When the (10-10) surface of Mg3N2 [P63/mmc] (9.0 Å film) is calculated with GGA-PBEsol, the electron affinity is 3.09 eV.
When a ZnGaNO(010) slab [Pmc2$_1$] (11.2 Å film) is calculated with HSE06, the VBM depth below vacuum is 6.41 eV.
We ran HSE06 on a Mg$_2$Rh$_2$Zn(100) slab [P4/mbm] (12.9 Å film) and found that its calculated energy gap is 0.00 eV.
We ran rVV10 on PtNb$_2$Se$_6$ [C2/m] and found that its average DOS within approximately ±0.2 eV of the Fermi level is 0.205 states/eV per atom.
When silver-site cadmium in TiMo$_5$IrAg [Pmm2] (1 in 4) is calculated with LDA, the average DOS within approximately ±0.4 eV of the Fermi level is 1.003 states/eV per atom.
We ran optB86b-vdW on a SnSeTe(100) slab [C2/m] (11.6 Å film) (remark: doubtful: the cell's symmetry or starting geometry may have kept it from a lower structure) and found that its average DOS within approximately ±0.2 eV of the Fermi level is 0.445 states/eV per atom.
We ran r2SCAN+rVV10 on copper-site chromium in chalcostibite CuSbS$_2$ [Pnma] (1 in 8) (remark: doubtful: it includes the strain energy of another functional's geometry) and found that its substitution energy is 0.22 eV.
When Cs$_2$Rb$_2$Na$_8$AsP$_3$ [Fmm2] is calculated with HSE06, the E$_{form}$ is -0.34 eV atom⁻¹.
We ran GGA-PBEsol on a (010) film of TiMo3 (about 9 Å thick ({110} on the underlying cubic axes), with Nb for the outermost Ti) and found that its average DOS within approximately ±0.2 eV of the Fermi level is 0.826 states/eV per atom.
When MgZn$_6$S$_7$ [R3m] is calculated with PBE0-1/3, the calculated largest E$_g$ near the Fermi energy is 4.784 eV and the calculated E$_{gap}$ (HOMO-LUMO) is 4.784 eV.
We ran PET-MAD-S 1.6 (machine-learned potential) on Sr$_5$Ga$_2$Bi [I4/mcm] and found that its K$_0$ is 27 GPa.
When Te substituting for Mg in MgAl2O4 [Cmcm] (1 in 6) is calculated with r2SCAN+rVV10, the calculated largest E$_g$ near the Fermi energy is 2.494 eV and the calculated E$_{gap}$ (HOMO-LUMO) is 2.494 eV.